With HSE06, we obtain for a V(O) center in monoclinic HfO2 (on the O site with 4 Hf neighbours at a mean 2.20 Å, net spin 0 μB at charge 0 and 1 μB at charge -1) (remark: the host also self-traps holes; such energies were too low in their lab check) a vertical emission energy if radiative (hole capture at charge -1) of 4.54 eV.